Calculated properties

a free-standing (111) film of 6 cation layers cut from monoclinic (P21/c) Hf0.5Zr0.5O2, Hf and Zr in alternate planes, bare, doped with 1 Sr for Hf and 1 O vacancy per 49 Å² cell, dopants in the outermost cation layer | one-shot HSE06 on r²SCAN+rVV10 orbitals and geometries (remark: the same calculation in r2SCAN+rVV10 missed its lab check) | segregation energy from the film's middle (negative if favorable) -2.111 eV per Sr